Calculated properties

According to transition-state theory on optB88-vdW//r2SCAN+rVV10 (no better than guessing on published processes), the initial uptake of trimethylaluminium after the inhibitor bis(dimethylamino)dimethylsilane (100 Pa; a layer with a one-molecule gap in each cell wherever it stays) on bare Ru(0001) versus amorphous Al2O3 with 7.2 OH per nm² (precursor at 10 Pa) (remark: r2SCAN+rVV10 missed its lab check on sticking probabilities; first steps on ideal surfaces, not a film's selectivity; one patch of a glass that a learned potential made; the slab has a lower form; this approach missed its lab check on selectivity; uptake on Ru(0001) may be too high) has an orders of magnitude by which uptake on Ru(0001) is faster than on Al2O3 at 150 °C of 0.0.